crystal & space group & case & method & remark & result & measured \\
\hline
In2BAs3 & #156 & -0.5% uniaxial strain parallel to [0001] & PBE & - & calculated band gap 0.0 eV & - \\
bcc Sr & - & -0.8% equibiaxial strain in (001) & PBEsol & - & density ρ 2.851 g/cm3; mean distance to the closest neighbouring atom 4.048 angstrom; shortest center-to-vertex distance in the Sr coordination polyhedron 4.048 angstrom; longest center-to-vertex distance in the Sr coordination polyhedron 4.048 angstrom; lattice strain perpendicular to the (001) planes 1.364 % & unstrained Sr (γ, bcc, Im-3m): density 2.52 g/cm³ (high-temperature phase, actual measurement temperature unclear) \\
MgMnO3 & Pm-3m & - & r2SCAN & - & net magnetic moment μ 0.6 μB per atom & - \\
Cs2LiSbBr6 & Amm2 & - & LDA & - & calculated band gap 0.5 eV & - \\
Rb2MnF4 & I4/mmm & - & PBEsol & - & net magnetic moment μ 0.0 μB per atom & - \\
CsPbIClBr & #47 & - & PBEsol & - & longest center-to-vertex distance in the Cl coordination polyhedron 2.802 angstrom & - \\
PdPtGeSi & #6 & under biaxial strain of -4.5% in the (100) plane, other dimensions fixed & PET-MAD-S 1.6 (machine-learned potential) & - & energy difference ΔE with respect to the unstrained lattice 74.64 meV atom⁻¹; mean in-plane stress (negative in compression) -19.29 GPa & - \\
Co4Ni3Cu & #47 & - & PBEsol & - & net magnetic moment μ 1.1 μB per atom & - \\
anti-CdI2-type Ag2O & - & uniaxial [11-20] strain of +2%, laterally clamped & PBE & - & D(EF) 0.705 states/eV per atom; mean carrier speed at the Fermi energy 3.399 10⁵ m/s; energy difference ΔE with respect to the unstrained lattice 1.774 meV atom⁻¹; uniaxial tensile stress (negative in compression) 2.126 GPa & - \\
PtInAl & F-43m & - & PBEsol & - & elastic tensor component C44 28.74 GPa & - \\
Ni3Ag3Sn2 & #38 & -1% equibiaxial strain in (001) & PBEsol & - & lattice constant a 4.396 angstrom; unit-cell edge length b 5.564 angstrom; unit-cell parameter c 9.957 angstrom; density ρ 10.05 g/cm3; mean distance to the closest neighbouring atom 2.658 angstrom; shortest center-to-vertex distance in the Ni coordination polyhedron 2.593 angstrom & - \\
TaNb2WRu2 & #99 & - & SevenNet-l3i5 (machine-learned potential) & - & cell volume per atom 16 Å3/atom & - \\
K2NiCl4 & #123 & - & PET-OMat-S+D3(BJ) (machine-learned potential) & - & cell volume per atom 28 Å3/atom & - \\
BiInSeTe2 & - & sheet & PW91 & - & conduction band minimum below the vacuum level 5.0 eV & - \\
GeBi3GaTe7 & #156 & - & rVV10 & - & formation energy -0.2 eV/atom & - \\
CoCdZn2O4 & #6 & - & PBE & doubtful & average DOS within approximately ±0.2 eV of the Fermi level 0.171 states/eV per atom; degree of spin polarisation around EF -84.15 % & - \\
MgRhAs2 & #160 & - & PET-OMat-S (machine-learned potential) & - & elastic tensor component C11 66.75 GPa; elastic tensor component C12 89.69 GPa; elastic tensor component C13 50.47 GPa; elastic tensor component C33 63.36 GPa; elastic tensor component C44 -12.69 GPa & - \\
CoGa2 & #123 & - & PBEsol & - & average DOS within approximately ±0.2 eV of the Fermi level 0.435 states/eV per atom; mean carrier speed at the Fermi energy 5.262 10⁵ m/s; Hill-averaged shear modulus GH 60.40 GPa; VRH Young's modulus 156.9 GPa; elastic tensor component C11 220.6 GPa; elastic tensor component C12 50.08 GPa & - \\
PbSb2O6-type SrSb2O6 & #162 & - & PBE & - & CBM effective mass 0.41 m_e & - \\
BiVC2 & #160 & - & PBE+D3(BJ) & - & calculated direct band gap 0.674 eV & - \\
ordered Sn0.25Si0.75 & #115 & - & GFN1-xTB (tight binding) & - & cell volume per atom 24 Å3/atom & - \\
InScO3 & P63/mmc & - & mBJ & - & calculated band gap 4.1 eV & - \\
ordered NiGe0.5Si0.5 & #11 & pressurized to 2.5 GPa & PBEsol & - & longest center-to-vertex distance in the Si coordination polyhedron 2.376 angstrom; ΔV/V0 -1.450 % & - \\
Pd3Hg & Pm-3m & - & vdW-DF-cx & - & average DOS within approximately ±0.2 eV of the Fermi level 0.983 states/eV per atom; mean carrier speed at the Fermi energy 3.542 10⁵ m/s & - \\
Pd2Pt2GeSi & P-6m2 & - & BLYP & - & calculated band gap 0.0 eV & - \\
ordered Sn0.25Si0.75C & #215 & - & PBEsol & - & cell volume per atom 12 Å3/atom & - \\
TiW & #221 & -2.4% uniaxial strain parallel to [111] & r2SCAN & without LO-TO splitting & maximum zone-center phonon frequency (no LO-TO splitting) 257 cm^-1 & - \\
ordered K0.5Li0.5BiO3 & #155 & - & PW91 & - & calculated band gap 0.3 eV & - \\
GaBAs2 & R3m & - & PBEsol & - & lattice constant a 3.691 angstrom; unit-cell parameter c 18.48 angstrom; density ρ 5.266 g/cm3; mean distance to the closest neighbouring atom 2.177 angstrom; shortest center-to-vertex distance in the Ga coordination polyhedron 2.358 angstrom; longest center-to-vertex distance in the Ga coordination polyhedron 2.448 angstrom & - \\
MoS2 & - & sheet, +1.6% in-plane uniaxial strain perpendicular to the shortest lattice vector, other dimensions fixed & HSE06 & - & ionization energy 6.3 eV & - \\
NbW6 & #69 & -2% uniaxial strain parallel to [100] & PBEsol & - & cell volume per atom 16 Å3/atom & - \\
KAlSTe & #25 & pressurized to 3 GPa & PBEsol & - & cell volume per atom 29 Å3/atom & - \\